Calculated properties

compound; system; method; remark; result
gaseous CoCp(py); name: (cyclopentadienyl)(pyridine)cobalt; ωB97M-V//ωB97X-D3(BJ); not checked against measurements; "ionisation energy (vertical) 5.43 eV; adiabatic ionisation energy 5.44 eV"
gaseous IrCp(CO); name: carbonyl(cyclopentadienyl)iridium; CCSD(T)//ωB97X-D3(BJ); "not checked against measurements; a ground state's spin is unsure"; "ionisation energy (vertical) 7.17 eV; adiabatic ionisation energy 6.94 eV; EA_v 1.43 eV; adiabatic EA 1.72 eV"
gaseous SiMe3(hfac); name: (hexafluoroacetylacetonato)trimethylsilane; r2SCAN-D4//ωB97X-D3(BJ); not checked against measurements; "ionisation energy (vertical) 9.38 eV; adiabatic ionization potential (cation consists of loosely bound fragments) 8.23 eV; EA_v 1.06 eV; adiabatic EA 1.75 eV; VDE of the anion 2.16 eV"
gaseous SbCl2(OSiMe3); name: dichloro(trimethylsiloxo)antimony; B2GP-PLYP-D3(BJ)//ωB97X-D3(BJ); not checked against measurements; "ionisation energy (vertical) 10.19 eV; adiabatic ionisation energy 9.17 eV; adiabatic EA 1.55 eV; VDE of the anion 3.18 eV"
gaseous Pt(CO)2(NCMe); name: (acetonitrile)dicarbonylplatinum; B2GP-PLYP-D3(BJ)//ωB97X-D3(BJ); not checked against measurements; "ionisation energy (vertical) 9.10 eV; adiabatic ionisation potential (AIP) for forming the rearranged cation 7.41 eV; EA_v 0.17 eV"
gaseous SeMePh; name: methyl(phenyl)selenium; B2GP-PLYP-D3(BJ)//ωB97X-D3(BJ); not checked against measurements; "ionisation energy (vertical) 7.76 eV; adiabatic ionisation energy 7.71 eV"
gaseous SbH2(OtBu); name: (tert-butoxo)dihydridoantimony; r2SCAN-D4//ωB97X-D3(BJ); not checked against measurements; "ionisation energy (vertical) 9.01 eV; adiabatic EA 0.26 eV; VDE of the anion 1.63 eV"
gaseous PtF(acac); name: (acetylacetonato)fluoroplatinum; r2SCAN-D4//ωB97X-D3(BJ); not checked against measurements; "ionisation energy (vertical) 8.16 eV; adiabatic ionisation energy 8.01 eV; EA_v 1.49 eV; adiabatic EA 1.84 eV; VDE of the anion 2.51 eV"
gaseous BCl3(PMe3); name: trichloro(trimethylphosphine)boron; CCSD(T)//ωB97X-D3(BJ); not checked against measurements; "ionisation energy (vertical) 9.84 eV; adiabatic ionization potential (cation consists of loosely bound fragments) 8.88 eV"
gaseous Pt(CO)3(CNMe); name: tricarbonyl(methyl isocyanide)platinum; PBE0-D3(BJ)//ωB97X-D3(BJ); not checked against measurements; "ionisation energy (vertical) 8.31 eV; adiabatic ionisation energy 7.36 eV; adiabatic electron affinity (optimised anion fragmented but still loosely held together) 0.93 eV; negative-ion vertical detachment energy (ion made up of loosely held fragments) 1.91 eV"